According to r²SCAN, SiC [P63/mmc] (remark: doubtful: it includes the strain energy of another functional's geometry) has an E − E(R3m) of 862.3 meV per atom.